DFT results

When the gas-phase dissociation IrCp(cod) → IrCp + cod (cod: 1,5-cyclooctadiene) is calculated with B2GP-PLYP-D3(BJ)//ωB97X-D3(BJ) (remark: not checked against measurements), the BDE at 0 K is 5.66 eV. We ran B2GP-PLYP-D3(BJ)//ωB97X-D3(BJ) on the reaction CoF₂(NH₂)(g) → CoF(NH₂)(g) + F(g) (remark: not checked against measurements) and found that its BDE at 0 K is 3.23 eV. When the gas-phase dissociation SeO2Br → SeO2 + Br is calculated with PBE0-D3(BJ)//ωB97X-D3(BJ) (remark: not checked against measurements), the BDE at 0 K is 0.45 eV. We ran r2SCAN-D4//ωB97X-D3(BJ) on the gas-phase dissociation SnMe2(OH) → SnMe(OH) + CH3 (remark: not checked against measurements) and found that its BDE at 0 K is 1.20 eV. We ran B2GP-PLYP-D3(BJ)//ωB97X-D3(BJ) on the reaction RhCl₂(OH)(g) → RhCl(OH)(g) + Cl(g) (remark: not checked against measurements; a ground state's spin is unsure) and found that its BDE at 0 K is 2.45 eV. We ran ωB97M-V//ωB97X-D3(BJ) on the gas-phase dissociation InMe2(NCO) → InMe(NCO) + CH3 (remark: not checked against measurements) and found that its BDE at 0 K is 2.72 eV. When bond breaking in a free OsH molecule to give neutral Os and H atoms is calculated with B2GP-PLYP-D3(BJ)//ωB97X-D3(BJ) (remark: not checked against measurements), the BDE at 0 K is 2.51 eV. When the gas-phase dissociation SiCl3(NHMe) → SiCl2(NHMe) + Cl is calculated with r2SCAN-D4//ωB97X-D3(BJ) (remark: not checked against measurements), the BDE at 0 K is 4.61 eV. We ran PBE0-D3(BJ)//ωB97X-D3(BJ) on SiH₂(NH₂)₂ → SiH₂(NH₂) + NH₂ (gas phase) (remark: not checked against measurements) and found that its BDE at 0 K is 4.36 eV. We ran B2GP-PLYP-D3(BJ)//ωB97X-D3(BJ) on the reaction BCl(OH)(g) → B(OH)(g) + Cl(g) (remark: not checked against measurements) and found that its BDE at 0 K is 3.16 eV. When SnCl(OH) → SnCl + OH (gas phase) is calculated with B2GP-PLYP-D3(BJ)//ωB97X-D3(BJ) (remark: not checked against measurements), the BDE at 0 K is 4.00 eV. When the gas-phase dissociation Te(SiMe3)Cl → TeCl + SiMe3 is calculated with ωB97M-V//ωB97X-D3(BJ) (remark: not checked against measurements), the BDE at 0 K is 2.90 eV.